Calculations on ordered In0.5Ga1.5Te5 in Cm, #8 with LDA (remark: doubtful: it includes the strain energy of another functional's geometry) yield a mixing energy relative to In2Te5 and Ga2Te5 in the Cc structure of 3.225 meV per atom.

Calculations on InGaTe5 in Cmc2_1, #36 with HSE06+D3(BJ) (remark: doubtful: it includes the strain energy of another functional's geometry) yield a mixing energy relative to In2Te5 and Ga2Te5 in the Cc structure of 12.40 meV per atom.